PBEsol run on cubic TaC, Co substitutional on Ta (remark: it may have changed its form; not checked against measurements) finished: strain-induced change in formation energy, (001) biaxial strain of -2% = -314 meV, strain-induced change in formation energy, (001) biaxial strain of +2% = 31 meV
B3LYP-D4/C-PCM run on first transition state in the aqueous oxidation of the Ge-Ge bond of GeH(OH)2-GeH3 (a cluster model of germanium) by H2O2 with NH3, 3 further explicit waters, etchant at 1 mol/L, its parts already together, multistep oxidation; at this point: Ge-O forms and H transfer finished: interatomic distance r(Ge-Ge) for the bond to the departing group = 2.436 Å, imaginary frequency magnitude = 715 1/cm, length of the forming Ge–O bond = 2.492 Å, angle of the bond being formed to the leaving-group bond = 80 degrees